Computed values

a collision-limit estimate on CCSD(T)//PBE0-D3(BJ) gives the gas-phase reaction LaFCl2 → LaCl2 + F (remark: not checked against measurements) a log10 of an upper bound on the high-pressure rate constant in s⁻¹ at 200 °C of -55.9, a log10 of an upper bound on the high-pressure rate constant in s⁻¹ at 300 °C of -43.2 and a log10 of an upper bound on the high-pressure rate constant in s⁻¹ at 400 °C of -34.4.
a collision-limit estimate on r2SCAN-D4//PBE0-D3(BJ) gives the gas-phase reaction SnMe3(NEtMe) → SnMe2(NEtMe) + Me (remark: not checked against measurements) a log10 of an upper bound on the high-pressure rate constant in s⁻¹ at 200 °C of -8.2, a log10 of an upper bound on the high-pressure rate constant in s⁻¹ at 300 °C of -3.6 and a log10 of an upper bound on the high-pressure rate constant in s⁻¹ at 400 °C of -0.3.
a collision-limit estimate on PBE0-D3(BJ) gives the gas-phase reaction SiF3(O2CH) → SiF3 + O2CH (remark: not checked against measurements) a log10 of an upper bound on the high-pressure rate constant in s⁻¹ at 200 °C of -35.1, a log10 of an upper bound on the high-pressure rate constant in s⁻¹ at 300 °C of -25.7 and a log10 of an upper bound on the high-pressure rate constant in s⁻¹ at 400 °C of -19.0.
a collision-limit estimate on CCSD(T)//PBE0-D3(BJ) gives the gas-phase reaction LaCl2Br → LaCl2 + Br (remark: not checked against measurements) a log10 of an upper bound on the high-pressure rate constant in s⁻¹ at 200 °C of -33.4, a log10 of an upper bound on the high-pressure rate constant in s⁻¹ at 300 °C of -24.7 and a log10 of an upper bound on the high-pressure rate constant in s⁻¹ at 400 °C of -18.6.
a collision-limit estimate on ωB97M-V//PBE0-D3(BJ) gives the gas-phase reaction CuCp(N2) → CuCp + N2 (remark: not checked against measurements; unsure, as CCSD(T) disagrees) a log10 of an upper bound on the high-pressure rate constant in s⁻¹ at 200 °C of 7.4, a log10 of an upper bound on the high-pressure rate constant in s⁻¹ at 300 °C of 9.2 and a log10 of an upper bound on the high-pressure rate constant in s⁻¹ at 400 °C of 10.4.
a collision-limit estimate on CCSD(T)//PBE0-D3(BJ) gives the gas-phase reaction Ir(iPr-amd)(CO)2 → Ir(iPr-amd)(CO) + CO (iPr-amd: N,N'-diisopropylacetamidinato) (remark: not checked against measurements) a log10 of an upper bound on the high-pressure rate constant in s⁻¹ at 200 °C of -12.0, a log10 of an upper bound on the high-pressure rate constant in s⁻¹ at 300 °C of -6.7 and a log10 of an upper bound on the high-pressure rate constant in s⁻¹ at 400 °C of -3.0.
a collision-limit estimate on CCSD(T)//PBE0-D3(BJ) predicts that the gas-phase reaction TiCl2(NH2)2 → TiCl(NH2)2 + Cl (remark: not checked against measurements) has a log10 of an upper bound on the high-pressure rate constant in s⁻¹ at 200 °C of -28.7, a log10 of an upper bound on the high-pressure rate constant in s⁻¹ at 300 °C of -20.7 and a log10 of an upper bound on the high-pressure rate constant in s⁻¹ at 400 °C of -15.2.
a collision-limit estimate on PBE0-D3(BJ) predicts that the gas-phase reaction CrF → Cr + F (remark: not checked against measurements) has a log10 of an upper bound on the high-pressure rate constant in s⁻¹ at 200 °C of -36.1, a log10 of an upper bound on the high-pressure rate constant in s⁻¹ at 300 °C of -27.2 and a log10 of an upper bound on the high-pressure rate constant in s⁻¹ at 400 °C of -20.9.
a collision-limit estimate on PBE0-D3(BJ) predicts that the gas-phase reaction Y(acac)3 → Y(acac)2 + acac (acac: acetylacetonato) (remark: not checked against measurements; the functionals disagree widely) has a log10 of an upper bound on the high-pressure rate constant in s⁻¹ at 200 °C of -32.5, a log10 of an upper bound on the high-pressure rate constant in s⁻¹ at 300 °C of -23.2 and a log10 of an upper bound on the high-pressure rate constant in s⁻¹ at 400 °C of -16.7.
a collision-limit estimate on r2SCAN-D4//PBE0-D3(BJ) predicts that the gas-phase reaction AlMeCl2 → AlCl2 + Me (remark: not checked against measurements) has a log10 of an upper bound on the high-pressure rate constant in s⁻¹ at 200 °C of -17.7, a log10 of an upper bound on the high-pressure rate constant in s⁻¹ at 300 °C of -11.5 and a log10 of an upper bound on the high-pressure rate constant in s⁻¹ at 400 °C of -7.1.
a collision-limit estimate on r2SCAN-D4//PBE0-D3(BJ) gives the gas-phase reaction Mo(SiH3)F5 → MoF5 + SiH3 (remark: not checked against measurements) a log10 of an upper bound on the high-pressure rate constant in s⁻¹ at 200 °C of 7.2, a log10 of an upper bound on the high-pressure rate constant in s⁻¹ at 300 °C of 9.2 and a log10 of an upper bound on the high-pressure rate constant in s⁻¹ at 400 °C of 10.5.
a collision-limit estimate on ωB97M-V//PBE0-D3(BJ) gives the gas-phase reaction GaMe3(NH3) → GaMe3 + NH3 (remark: not checked against measurements) a log10 of an upper bound on the high-pressure rate constant in s⁻¹ at 200 °C of 10.2, a log10 of an upper bound on the high-pressure rate constant in s⁻¹ at 300 °C of 11.4 and a log10 of an upper bound on the high-pressure rate constant in s⁻¹ at 400 °C of 12.2.